According to r2SCAN, CaNi2Zn4 (space group I4/mmm) has an average Ca Bader charge of 1.30 e, an average Ni Bader charge of -0.33 e and an average Zn Bader charge of -0.16 e.
According to r2SCAN, AuV2S4 (space group Imm2) has a Pugh ratio (K/G) of 1.99, a longitudinal speed of sound of 4.34 km/s, a shear wave velocity of 2.38 km/s, an average sound speed v_avg of 2.66 km/s, a θD of 294 K and a minimum lattice contribution to the thermal conductivity of 0.70 W/(m·K).